Simulation summary

Q: What does DFT (r2SCAN) give for H segregated at the Σ5 (310)[001] symmetric tilt grain boundary in fcc Al (site of lowest segregation energy, one solute atom per 1.01 nm²)?
A: The nearest Al neighbor distance of the H solute is 1.79 Å and the Voronoi volume VV of solute H is 12.7 Å³.